crystal  symmetry  system  functional  remark  net spin moment [μB/atom]
Ruddlesden–Popper F$_{2}$Fe$_{2}$O$_{5}$Sr$_{3}$  -  -  r²SCAN  -  0.00
CuMnNi$_{5}$Pt  Pmmm  -  PBEsol  -  0.71
CGe$_{2}$Mn$_{2}$Y  P4/mmm  ferromagnetic (110) sheets with alternating magnetization  r²SCAN  -  0.00
O$_{6}$Pb$_{2}$RuSn  P4/mmm  -  r²SCAN  doubtful  0.20
Co$_{8}$GeSi$_{7}$  Cm  -  PBEsol  -  0.07
FeO$_{3}$SeTi$_{2}$  Cm  -  PBEsol  -  0.28
TiAgPt2  P4/mmm  -  PBE  -  0.18
CuN$_{2}$RbV  P$\bar{4}$m2  -  r²SCAN  -  0.20